## monoclinic (P21/c) HfO2 with Al on 12.5% of the cation sites and compensating vacancies on 3.12% of the O sites, with the dopants clustered on neighbouring sites, stress-free, Hf28Al4O62 cell
LDA results
mean strain-clamped static permittivity, electronic plus ionic: 16.6
smallest principal component of the clamped static dielectric tensor: 14.4
second-largest principal static permittivity at constant strain: 16.6
greatest principal value of the static relative permittivity tensor at zero strain change: 18.9

## Hf(N(CH3)2)3Cp(NH) adsorbed on Hf/N-terminated HfN(100)
rev-vdW-DF2 results
adsorbate net charge from Bader charge analysis: -1.49 e
adsorbate-induced work function change, one adsorbate per 1.54 nm²: -0.10 eV
maximum harmonic vibrational wavenumber of the adsorbate: 3415 cm^-1

## the reaction Al(EtCp)Cl* → AlCl* + (EtCp)* on Al/Ni-terminated NiAl(110)
RPBE//rev-vdW-DF2 results
remark: this method puts whole depositions too far uphill
surface reaction energy ΔE, each adsorbate in its own cell: 0.52 eV

## zinc blende InP (space group F-43m), Sb atom occupying an In lattice site, charge +2, atom: P with 1 Sb at 2.52 Å and 3 In at 2.63 Å, 2.5 Å from the defect
HSE06 ΔSCF on r2SCAN geometries results
remark: such values missed their lab check, which had only other elements; one k-point can split like atoms by about 0.3 eV
E_B(P 2p) − E_B(P 2p, perfect crystal): 1.20 eV

## amorphous gallium zinc oxide with an atomic Ga:Zn ratio of 1:5, O atom (bonded to 1 Ga and 3 Zn; 3.40 Å from the defect) at interstitial H (charge +1; as a hydroxyl; nearest metals Zn at 2.4 Å, Zn at 2.4 Å, Zn at 2.6 Å, Zn at 2.8 Å and Zn at 2.8 Å)
r²SCAN results
remark: such values missed their lab check; a learned potential made the glass; includes a lasting rearrangement of the glass
¹⁷O quadrupolar coupling constant C_Q: 1.92 MHz
asymmetry η_Q of the quadrupole coupling tensor: 0.74

## Ce-doped polar orthorhombic HfO2 (Pca2₁) with Ce on 9.38% of cation sites, stress-free, one Hf29Ce3O64 SQS, monodomain, 1 = long axis, 3 = polarization direction with fluorite as the nonpolar reference
r²SCAN results
remark: not checked against measurements
elastic constant C11: 360 GPa
elastic constant C22: 401 GPa
elastic constant C33: 395 GPa
elastic constant C23: 137 GPa
elastic constant C13: 112 GPa
elastic constant C12: 143 GPa

## single Ru adatom on 1 ML pseudomorphic Zn/Cu(100)
r2SCAN+rVV10 results
remark: the adatom is metastable, as it's lower once it enters or rearranges the surface; the adatom is partly embedded, or the surface buckles under it; functionals disagree on its spin; the added element's arrangement is assumed
minimum adatom–Zn distance in the ground-state adsorption geometry: 2.46 angstrom
adatom z coordinate at its ground-state site, with the clean surface's topmost atom at z = 0: 1.63 angstrom
net atomic charge from Bader analysis at the most stable site: -0.28 e
Hirshfeld spin moment (absolute value) of the adsorbed atom at its global-minimum adsorption site: 1.73 μB

## Σ73 (981)[-111] symmetric tilt grain boundary in fcc Al
RPBE results
remark: the same calculation in r2SCAN missed its lab check; a lower structure may exist; may depend on the cell's size
σ_GB (grain boundary energy): 0.318 J m⁻²

## Al(CH3)3F(ads) → Al(CH3)2F(ads) + CH3(ads) on Ru(0001)
r2SCAN+rVV10//rev-vdW-DF2 results
remark: the same calculation in rev-vdW-DF2 missed its lab check; a bond is so stretched that an adsorbate may be little more than its pieces; a pose with a barely broken bond is lower; a reactant or product has no intact minimum
E_TS − E_IS, with the adsorbed reactant as initial state: 0.02 eV

## amorphous indium gallium oxide with an atomic In:Ga ratio of 1:1, O atom (of a hydroxyl; neighbours Ga at 1.90 Å (which has 4 O), In at 2.28 Å (6 O), In at 2.56 Å (7 O); H at 0.979 Å; 0.98 Å from the defect) at interstitial H (charge +1; as a hydroxyl; nearest metals Ga at 2.4 Å, In at 2.7 Å, Ga at 3.0 Å, Ga at 3.0 Å and In at 3.1 Å)
LAK on r2SCAN geometries results
remark: such values missed their lab check; a learned potential made the glass; the sign means little, as η is near 1
¹⁷O quadrupolar coupling constant C_Q: -6.24 MHz
asymmetry η_Q of the quadrupole coupling tensor: 0.91

## Ge-I, substitutional Mn, global-minimum configuration found for each charge state
DD-r2SCAN results
acceptor level (0/-) above E_v: 0.18 eV
pressure coefficient of the energy separation from the VBM up to the (0/-1) level: 7 meV/GPa
pressure coefficient of the (0/-1) transition level relative to the conduction band, as depth below the CBM: 42 meV/GPa
expt.: Ge (Fd-3m): defect level above the valence band 0.16 eV (for Mn, acceptor, deep level)

## a-In–Ga–Zn–O with cation ratio In:Ga:Zn = 4:2:3, O atom (bonded to 1 In and 2 Zn at 1.92 to 2.09 Å), non-defective cell, melt-quench realization 3
r²SCAN results
remark: such values missed their lab check; a learned potential made the glass
¹⁷O quadrupolar coupling constant C_Q: 4.83 MHz
asymmetry η_Q of the quadrupole coupling tensor: 0.58